DFT results

antifluorite disodium oxide; PBEsol; density: 2.45 g/cm³; vs experiment: density 2.36 g/cm³
GdNiAl2 (space group Cmcm); r2SCAN; density: 6.22 g/cm³; energy above competing phases: -25 meV/atom; cohesive energy: 4.60 eV/atom; states at Fermi level: 0.45 per eV per atom
KCu3S2 (space group C2/m); r2SCAN; density: 4.31 g/cm³; cohesive energy: 3.62 eV/atom; vs experiment: KCu3S2 (CsAg3S2 type, C2/m): density 4.46 g/cm³ (X-ray density, X-ray diffraction)
SrSmThAl6H (space group P3m1); r2SCAN; density: 4.75 g/cm³; states at Fermi level: 0.287 per eV per atom
marcasite ruthenium diphosphide; r2SCAN; density: 6.19 g/cm³; energy above competing phases: -76 meV/atom; cohesive energy: 5.05 eV/atom; vs experiment: density 6.256 g/cm³ (loellingite, 298 K)
SiOS (space group P212121); r2SCAN+rVV10; density: 2.43 g/cm³; energy above competing phases: 85 meV/atom; cohesive energy: 5.40 eV/atom
PtCdSi (space group P4/nmm); r2SCAN; density: 10.04 g/cm³; energy above competing phases: -14 meV/atom; cohesive energy: 4.28 eV/atom; states at Fermi level: 0.33 per eV per atom
Ruddlesden-Popper cesium tetrachlorocadmate; r2SCAN+rVV10; density: 3.74 g/cm³; energy above competing phases: -2 meV/atom; cohesive energy: 3.17 eV/atom
D022 TaAl3 (space group I4/mmm); r2SCAN+rVV10; density: 6.99 g/cm³; cohesive energy: 5.25 eV/atom; states at Fermi level: 0.16 per eV per atom; vs experiment: density 6.889 g/cm³ (X-ray), cohesive energy 4.79 eV per atom (DO22, derived from heat of formation)
ordered IrGa0.25Al0.75 (space group I4/mmm); r2SCAN; density: 14.13 g/cm³; energy above competing phases: 7 meV/atom; cohesive energy: 6.14 eV/atom; states at Fermi level: 0.21 per eV per atom
tantalum oxytrifluoride (space group Immm), without spin polarization; r2SCAN+rVV10; density: 6.72 g/cm³; cohesive energy: 6.11 eV/atom
Pt3ThS4 (space group Pm-3n); r2SCAN+rVV10; density: 10.57 g/cm³; energy above competing phases: 99 meV/atom; cohesive energy: 5.66 eV/atom; states at Fermi level: 0.34 per eV per atom
rock-salt lanthanum monoxide; PBE; density: 7.48 g/cm³; energy above competing phases: 29 meV/atom; cohesive energy: 6.50 eV/atom; states at Fermi level: 0.55 per eV per atom
sodium tantalum oxide (space group R-3); r2SCAN; density: 6.53 g/cm³; energy above competing phases: 28 meV/atom; cohesive energy: 6.38 eV/atom; vs experiment: NaTaO3 (perovskite type, Pnma): density 7.119 g/cm³ (X-ray cell volume)
Rb2Te2S (space group Cc); r2SCAN+rVV10; density: 4.17 g/cm³; energy above competing phases: 26 meV/atom; cohesive energy: 2.84 eV/atom
InOBr (space group P4/nmm); r2SCAN+rVV10; density: 4.81 g/cm³; energy above competing phases: 109 meV/atom; cohesive energy: 3.73 eV/atom
Ra2BaTiO5 (space group P4/mmm); r2SCAN; density: 7.56 g/cm³; cohesive energy: 5.68 eV/atom
ScCu4In (space group F-43m); r2SCAN; density: 7.96 g/cm³; energy above competing phases: -62 meV/atom; cohesive energy: 3.96 eV/atom; states at Fermi level: 0.07 per eV per atom
PrRh3Ge7 (space group P4bm); r2SCAN; density: 8.16 g/cm³; energy above competing phases: 116 meV/atom; states at Fermi level: 0.36 per eV per atom
half-Heusler MgPtSb; r2SCAN+rVV10; density: 9.19 g/cm³; energy above competing phases: -92 meV/atom; cohesive energy: 4.34 eV/atom; states at Fermi level: 0.40 per eV per atom
Cs3Tl2Br9 (space group P-3m1); r2SCAN+rVV10; density: 5.15 g/cm³; energy above competing phases: 7 meV/atom; cohesive energy: 2.74 eV/atom
CaCu2S2 (space group P-3m1); r2SCAN; density: 4.50 g/cm³; energy above competing phases: 17 meV/atom; cohesive energy: 4.26 eV/atom
Hg2Zr3Te8 (space group R-3m); r2SCAN+rVV10; density: 6.56 g/cm³; energy above competing phases: 100 meV/atom; cohesive energy: 3.72 eV/atom; states at Fermi level: 0.10 per eV per atom
Rh2Pb3 (space group P-3m1); r2SCAN+rVV10; density: 12.71 g/cm³; cohesive energy: 4.23 eV/atom; states at Fermi level: 0.577 per eV per atom
BaAcTl2 (space group Fm-3m); r2SCAN+rVV10; density: 8.94 g/cm³; cohesive energy: 3.18 eV/atom; states at Fermi level: 0.91 per eV per atom
IrB2 (space group C2/m); r2SCAN+rVV10; density: 12.57 g/cm³; cohesive energy: 6.78 eV/atom; states at Fermi level: 0.34 per eV per atom
D03 LaMg3; r2SCAN; density: 3.33 g/cm³; energy above competing phases: -24 meV/atom; cohesive energy: 2.42 eV/atom; states at Fermi level: 0.47 per eV per atom
GaZrSbO6 (space group P312); r2SCAN; density: 6.14 g/cm³; energy above competing phases: 43 meV/atom; cohesive energy: 5.53 eV/atom
Y2Al2C3 (space group R-3m); r2SCAN; density: 4.55 g/cm³; energy above competing phases: -10 meV/atom; cohesive energy: 5.95 eV/atom; states at Fermi level: 0.04 per eV per atom
cubic antiperovskite Ca3GeO (space group Pm-3m); r2SCAN; density: 3.33 g/cm³; energy above competing phases: -20 meV/atom; cohesive energy: 4.34 eV/atom
Ba2ScSbO6 (space group Fm-3m); r2SCAN; density: 6.42 g/cm³; energy above competing phases: -126 meV/atom; cohesive energy: 5.72 eV/atom; vs experiment: Ba2ScSbO6 (tetragonal): density 6.54 g/cm³
LiUN2 (space group I41/amd); r2SCAN; density: 8.47 g/cm³; energy above competing phases: -55 meV/atom; cohesive energy: 5.58 eV/atom